* fluorinated β-Ga2O3(010), with 2.9 terminal F and 8.7 bridging F per nm², etch step *GaF3 + HCl(g) → *GaF3-Cl + H (on 1 O) (HCl splitting its H-Cl bond), 1.37 nm² slab model: r2SCAN+rVV10 (remark: the surface is metastable, as it has a lower form; charges from the smooth valence density) combined Bader charge at the saddle point of the atoms originally in the gas phase 0.00 e